Computed values

Within DFT (r2SCAN), CaMgAu2 (space group #11) is found to have a shear modulus of 20 GPa and an elastic modulus (E) of 52 GPa. Cs2HgTe4 (space group #122) was studied in r2SCAN+rVV10, where its shear modulus equals 6 GPa and its elastic modulus (E) equals 16 GPa. LiIr (space group P-6m2) was studied in DFT (r2SCAN), where its shear modulus equals 66 GPa and its elastic modulus (E) equals 174 GPa. Within DFT (r2SCAN), Ni6Ge2Si (space group P-62m) (no spin) is found to have a shear modulus of 55 GPa and an elastic modulus (E) of 149 GPa. MgTi2V2N5 (space group #6) was studied in DFT (r2SCAN), where its shear modulus equals 203 GPa and its elastic modulus (E) equals 492 GPa. Within r2SCAN+rVV10, Cs2Au3As2 (space group #164) is found to have a shear modulus of 5 GPa and an elastic modulus (E) of 14 GPa. Within DFT (r2SCAN), Ba2Sc2O5 (space group #123) is found to have a shear modulus of 50 GPa and an elastic modulus (E) of 132 GPa. trigonal Li2ZrF6 was studied in DFT (PBE), where its shear modulus equals 33.2 GPa and its elastic modulus (E) equals 83 GPa. Within DFT (r2SCAN), Pd3Zn (space group #139) is found to have a shear modulus of 41 GPa and an elastic modulus (E) of 114 GPa. HfMo2N (space group #129) was studied in DFT (r2SCAN), where its shear modulus equals 137 GPa and its elastic modulus (E) equals 351 GPa. Experimentally, Al2O3 (R-3c) has a shear modulus of 152 GPa (corundum, ceramic, 99.5% purity) and a Young's modulus of 380 GPa (corundum, synthetic). Within DFT (r2SCAN), alpha-Al2O3 (space group R-3c) is found to have a shear modulus of 164.9 GPa and an elastic modulus (E) of 407 GPa. Within DFT (r2SCAN), OsTeSe (space group #29) is found to have a shear modulus of 104 GPa and an elastic modulus (E) of 254 GPa. LaGdNiAu (space group #38) was studied in DFT (r2SCAN), where its shear modulus equals 19 GPa and its elastic modulus (E) equals 53 GPa. La3B2N4 (space group #71) was studied in DFT (PBE), where its shear modulus equals 74 GPa and its elastic modulus (E) equals 187 GPa. Within r2SCAN+rVV10, Cu2PtCl4F2 (space group #12) is found to have a shear modulus of 7 GPa and an elastic modulus (E) of 19 GPa. L12 VNi3 (space group #221) was studied in DFT (r2SCAN), where its shear modulus equals 91 GPa and its elastic modulus (E) equals 241 GPa.